Relaxed structures from a DFT study of the gas-phase protolysis Cu(acac)2 + H2O2 → Cu(acac)(OOH) + Hacac; Hacac: acetylacetone (enol), acac: acetylacetonate

They can include metastable forms and fragments. Learned potentials proposed many of the starting structures.

A free molecule (5 C, 1 Cu, 8 H and 4 O atoms, doublet), relaxed in ωB97X-D3(BJ):
18
pbc="F F F"
Cu 1.697 0.604 -0.973
C 0.208 -2.018 1.907
H -0.803 -2.219 2.283
H 0.854 -1.703 2.741
H 0.638 -2.943 1.494
C 0.229 -0.95 0.842
O 1.387 -0.681 0.374
C -0.972 -0.341 0.445
H -1.889 -0.673 0.931
C -1.083 0.668 -0.535
C -2.444 1.236 -0.86
H -2.423 2.325 -0.701
H -2.652 1.068 -1.928
H -3.244 0.789 -0.256
O -0.121 1.168 -1.198
O 2.732 1.603 -2.139
O 3.698 0.732 -1.502
H 4.189 1.337 -0.923

The reactants' complex (10 C, 1 Cu, 16 H and 6 O atoms, doublet), relaxed in ωB97X-D3(BJ):
33
pbc="F F F"
Cu 0.072 -0.418 -0.236
C -1.184 0.095 3.758
H -0.247 0.436 4.226
H -1.774 0.995 3.522
H -1.731 -0.54 4.466
C -0.861 -0.622 2.473
O -0.291 0.1 1.582
C -1.175 -1.977 2.317
H -1.655 -2.491 3.149
C -0.869 -2.724 1.162
C -1.182 -4.2 1.127
H -1.66 -4.553 2.05
H -0.247 -4.757 0.96
H -1.84 -4.405 0.268
O -0.329 -2.264 0.109
C 2.06 -0.786 -3.93
H 1.336 -1.436 -4.445
H 2.864 -1.433 -3.548
H 2.475 -0.061 -4.642
C 1.37 -0.123 -2.763
O 0.889 -0.92 -1.899
C 1.296 1.284 -2.707
H 1.768 1.855 -3.506
C 0.619 1.988 -1.705
C 0.551 3.493 -1.74
H -0.5 3.804 -1.843
H 1.136 3.919 -2.565
H 0.913 3.886 -0.777
O 0.015 1.445 -0.716
O -1.157 3.014 1.351
H -0.98 2.588 0.489
O 0.128 2.889 1.968
H 0.192 1.917 2.044
